S2 Sb2 Te1 (space group Pnma) by r2SCAN+rVV10 → volume 29.3 Å^3/atom
C2 Ca1 O6 Zn1 (space group R-3) by DFT-HSE06 → calculated bandgap 6.17 eV
Mn1 Si1 V6 (space group Pm-3) by DFT-r2SCAN → elongation ratio of the Wulff shape 1, equilibrium morphology flatness 1, percentage area of the main crystallographic form in the equilibrium habit 45 %, average surface energy of the equilibrium crystal shape 2.664 J/m², formation energy at a particle size of 5 nm -0.027 eV/atom, sphericity of the Wulff shape 0.98
O10 Sn3 Ti2 (space group P-42<sub>1</sub>m) by DFT-HSE06 → calculated smallest direct band-gap energy E<sub>g</sub>,dir 3.42 eV, calculated band-gap energy (incl. SOC) 3.42 eV
In2 Mg2 Te5 (space group C2) by DFT-r2SCAN → magnetic moment 0.00 μ_B/atom
Ti3SnO8 (space group Immm), Mn on Ti's site by r2SCAN, against HSE06's band edges → acceptor transition level relative to the valence band maximum 2.13 eV, depth of the deepest CTL from the closest band edge 1.25 eV
alpha-Li<sub>3</sub>BN<sub>2</sub> by DFT-HSE06 → calculated smallest direct band-gap energy E<sub>g</sub>,dir 5.24 eV
K2 O2 Sn1 (space group P-1) by G0W0 with spin-orbit coupling → calculated bandgap 3.21 eV
As1 O3 Tl1 (space group R-3) by a search for surface states (r2SCAN) → calculated in-gap extent of unoccupied surface states below the bulk CBM 0.00 eV, calculated extent of occupied surface states into the band gap 0.00 eV, calculated combined extension of occupied and unoccupied surface states into the gap 0.00 eV
HfZr4N6 (space group C2/m) by DFT-PBEsol → ΔE<sub>f</sub> -1.77 eV/atom
In2 O6 W1(013) surface (space group P2<sub>1</sub>2<sub>1</sub>2<sub>1</sub>) by DFT-r2SCAN → specific surface energy 1.24 J/m²
Ge15 O48 Sr16 Ta1 (space group Fm-3m) by r2SCANh → magnetic moment 0.00 μ_B/atom